DFT results

## intermetallic HfSn2 in Cmcm, shear strain of +3% between the [001] and [010] directions
MACE-MPA-0 (machine-learned potential) results
strain-induced change in total energy: 3.553 meV/atom
shearing stress (τ): 1.673 GPa

## C3Si in Pmma, +4.5% (001) biaxial strain, out-of-plane dimension fixed
r2SCAN-L results
strain-induced change in total energy: 60.44 meV/atom
average in-plane stress (tensile positive): 24.61 GPa

## C4H6 in C2/m, (001) in-plane biaxial strain of -2.25%
LDA results
strain-induced change in total energy: 1.004 meV/atom
average in-plane stress (tensile positive): -0.981 GPa

## ZnInPO in Pmc21, ε_[100] = -0.75%, uniaxial
CHGNet 0.3.0 (machine-learned potential) results
remark: doubtful: it relaxed to a cell whose proportions differ from the given one's by over 8%
strain-induced change in total energy: 0.143 meV/atom
uniaxial stress (tension positive): -0.248 GPa

## Sc5AlGaN7 in R3m, -0.5% biaxial strain in the (0001) plane
MACE-MPA-0 (machine-learned potential) results
strain-induced change in total energy: 0.853 meV/atom
average in-plane stress (tensile positive): -2.568 GPa

## intermetallic MoAu5 in P2/m, (001) in-plane biaxial strain of -0.8%
SevenNet-l3i5 (machine-learned potential) results
strain-induced change in total energy: 0.307 meV/atom
average in-plane stress (tensile positive): -0.356 GPa

## β-As2Te3 in R-3m, +2.4% uniaxial strain along [0001], other dimensions held
rev-vdW-DF2 results
strain-induced change in total energy: 1.936 meV/atom
uniaxial stress (tension positive): 0.888 GPa

## Mg2Cd2HgTe5 in Cm, +1% biaxial strain in the (001) plane
PET-MAD-S 1.6 (machine-learned potential) results
strain-induced change in total energy: 0.907 meV/atom
average in-plane stress (tensile positive): 0.413 GPa